First-principles data

Mg3Cd2Zn3O8 (P3m1, no. 156), +3% [1-100] uniaxial strain, lateral dimensions fixed | GGA-PBE | hole effective mass (harmonic mean over directions) 0.740 m_0 | strain energy per atom 5.553 meV atom⁻¹ | σ_uniaxial (tensile > 0) 4.613 GPa